DFT results

HfTiSi₂Ge₂ [P2]
functional: MS2
mean density of states in a window of roughly ±0.4 eV centred on E_F: 0.334 states/eV per atom

PdNiGeSi [Pmn21], (100) surface, 6.7 Å film
functional: MACE-MPA-0 (machine-learned potential)
specific surface energy: 1.31 J m-2

Mg4ZnO5 [R-3m], neutral Zn vacancy, 40-atom cell, from the pure elements
functional: SevenNet-0 (machine-learned potential)
formation energy E_f: 4.42 eV

alpha-LiGaO₂
functional: MACE-MPA-0 (machine-learned potential)
formation enthalpy: -2.11 eV/atom

rock-salt PbTe [Fm3̄m], (110) facet, d_slab = 4.6 Å
functional: HSE06@PBE
calculated minimum direct band gap: 1.770 eV
experiment: bulk PbTe (rocksalt, Fm-3m): smallest direct gap = 0.32 eV (300 K, direct)

ordered Al₀.₅Ga₀.₅Sb [Cm]
functional: revPBE
remark: doubtful: it includes the strain energy of another functional's geometry
formation enthalpy: -0.16 eV/atom

BeZn₂S₂Se [P3m1], (112̄0) facet, d_slab = 7.5 Å
functional: PW91
ionization energy: 5.98 eV

HgZnSeTe [P3m1]
functional: r2SCAN
formation enthalpy: -0.43 eV/atom

MnGe [P2₁3], (001) facet, d_slab = 4.8 Å
functional: PBE
mean nearest-neighbor separation: 2.467 angstrom
z_max − z_min of the slab's atomic positions: 3.158 angstrom
shortest interatomic distance: 2.466 angstrom

YSn₃ [Pm3̄m], (111) facet, d_slab = 13.3 Å
functional: optB86b-vdW
remark: doubtful
mean density of states in a window of roughly ±0.2 eV centred on E_F: 0.515 states/eV per atom

Ba₂Ag₂PBi [P6̄m2], (112̄0) facet, d_slab = 7.1 Å
functional: r2SCAN+D3(BJ)
conduction band minimum below the vacuum level: 3.52 eV

Sr3CrN3 [P63/m]
functional: r2SCAN
mean density of states in a window of roughly ±0.4 eV centred on E_F: 0.235 states/eV per atom